| formula | space group | functional | result |
|---|---|---|---|
| Ti10NiSnSb4 | I422 | r²SCAN | interband contribution to ε2 at 3 eV 14; interband contribution to ε2 at 5 eV 9.2 |
| Ta2RuPt | P4/mmm | r²SCAN | average Bader volume of Ta 13.5 Å^3; average Bader volume of Ru 16.9 Å^3; average Bader volume of Pt 19.8 Å^3 |
| Rb2Cd2Te2S | C2/m | r²SCAN+rVV10 | electron mass parallel to the b-axis 0.20 m0; effective electron mass at 8° to the a* axis 0.27 m0; me* (8° from [001]) 0.47 m0 |
| KPbTiCl6 | Cc | r²SCAN+U+rVV10 | electron mass parallel to the b-axis 11 m0; electron effective mass along [100] 17 m0; me* along c 37 m0 |